hydrolytic Si–F bond cleavage by aqueous acid (H3O⁺) in the Si(SiH3)3–F cluster model of halogen-etched Si (explicit solvation by 4 further H2O, 1 mol dm⁻³ etchant, by an associative mechanism) was studied in r2SCAN-D4/SMD//B3LYP-D4 (remark: this method missed its lab check; in ωB97M-V/SMD it lies below a neighboring minimum, so is no barrier from that side; probably too high, as the hydronium must stay beside the bond), where its ΔG‡ of the second TS (Si–F scission with H transfer, 25 °C) measured from the separated reactants equals 66.5 kJ/mol.